diamond-cubic germanium (No. 227), S_Ge-N_Ge complex, at the measured lattice, charge +1, C3v symmetry by HSE → mean distance from N to 3 Ge neighbours (for the defect's N, 64-site cell, one k-point) 1.938 Å, mean distance from S to 3 Ge neighbours (for the defect's S, 64-site cell, one k-point) 2.397 Å